Computed values

Calculations on trigonal KTlAu2Te2(11-20) surface (P-3m1) (thickness t = 9.3 Å) with MS0 yield an EA of 2.9 eV.

With DFT-PBEsol, we obtain for the (11-20) surface of GaBAs2 (P3m1) (11.0 Å film) an EA of 4.3 eV.

Calculations on cubic Rb2PdF6(111) surface (Fm-3m) (thickness t = 9.9 Å) with sX-LDA yield an EA of 4.6 eV.

With hybrid DFT (HSE06), we obtain for monoclinic Ba3WO6(010) surface (C2/m) (thickness t = 12.1 Å) an EA of 1.7 eV.

With hybrid DFT (HSE06), we obtain for monoclinic GeTe2(001) surface (C2/c) (thickness t = 17.2 Å) (remark: doubtful: this k-mesh is coarse for a metal) an EA of 4.7 eV.

Calculations on Te replacing Br in a sheet of ordered ScOCl0.5Br0.5 (1-in-4 replacement) with DFT (r2SCAN) (remark: doubtful) yield an EA of 6.0 eV.

With HISS, we obtain for tetragonal ordered CdS0.5Se0.5(110) surface (I41/amd) (thickness t = 7.8 Å) (remark: doubtful: this k-mesh is coarse for a metal) an EA of 4.5 eV.

Calculations on a (110) surface slab of Al2SbBi (roughly 9 Å in thickness, outermost Bi sites occupied by As) with DFT (LDA) yield an EA of 4.4 eV.